Computed values

- Cd4SeSTe2 in P2/m, No. 10: DFT (PBEsol) E_form -0.4 eV per atom
- In6PAs5 in P3m1: SCAN (remark: doubtful: it includes the strain energy of another functional's geometry) E_form -0.3 eV per atom
- RuCo2NiSi8 in Cm, No. 8: DFT (PBE) (remark: doubtful: it includes the strain energy of another functional's geometry) E_form -0.3 eV per atom
- PbHgS2 in P3m1: DFT (PBEsol) E_form -0.3 eV per atom
- MgGeO2 in P4mm, No. 99: DFT (PBEsol) (remark: doubtful: it includes the strain energy of another functional's geometry) E_form -1.7 eV per atom
- Ta3Nb4N7 in I4mm, No. 107: DFT (PBE) E_form -1.0 eV per atom
- Ba2Au2CS in P-6m2, No. 187: WC (remark: doubtful: it includes the strain energy of another functional's geometry) E_form -0.2 eV per atom
- Sc3CoGeSi in Pnma, No. 62: DFT (PBE) E_form -0.7 eV per atom
- CoNi6Al in P4/mmm, No. 123: MACE-MPA-0 (machine-learned potential) E_form -0.2 eV per atom
- Cs2HgGeCl6 in Amm2, No. 38: PET-OMAD-S (machine-learned potential) E_form -1.3 eV per atom
- HfWO5 in I4mm, No. 107: DFT (PBE) E_form -2.6 eV per atom
- TaW2 in I4/mmm, No. 139: r2SCAN meta-GGA (remark: doubtful: it includes the strain energy of another functional's geometry) E_form -0.1 eV per atom
- zircon-type LaPO4: r2SCAN meta-GGA (remark: doubtful: it includes the strain energy of another functional's geometry) E_form -3.3 eV per atom [lab value: LaPO4 (monoclinic, P21/c): formation enthalpy = -1912.5 kJ/mol (298 K)]
- Sn3Si7C2 in P3m1, No. 156: DFT (PBEsol) E_form 0.8 eV per atom
- Mg4CuBi2Sb3 in Pm: DFT (PBE) E_form -0.1 eV per atom
- MnCoNi6 in P4/mmm, No. 123: PW91 (remark: doubtful: it includes the strain energy of another functional's geometry) E_form 0.0 eV per atom
- VPtSi in F-43m: DFT (PBEsol) (remark: doubtful: it includes the strain energy of another functional's geometry) E_form -0.5 eV per atom
- BPTe4 in I222, No. 23: MACE-MPA-0 (machine-learned potential) (remark: doubtful: it includes the strain energy of another functional's geometry) E_form 0.3 eV per atom
- Cd4Mg3SeTe6 in R3m, No. 160: PET-MAD-S 1.6 (machine-learned potential) E_form -0.8 eV per atom
- AgP3 in Pm-3m, No. 221: DFT-LDA (remark: doubtful: it includes the strain energy of another functional's geometry) E_form 0.7 eV per atom [lab value: AgP3 (phase not stated): formation enthalpy = -69.1 kJ/mol (298 K, relative to white phosphorus)]
- Sn2Si4CGe5 in P1, No. 1: r2SCAN meta-GGA E_form 0.2 eV per atom
- ScSnInC2 in P-4m2, No. 115: DFT (PBE) E_form 0.7 eV per atom
- KNbSe3 in R3m: DFT-LDA E_form -0.8 eV per atom
- ZrSnS4 in P3m1: MACE-MPA-0+D3(BJ) (machine-learned potential) E_form -1.1 eV per atom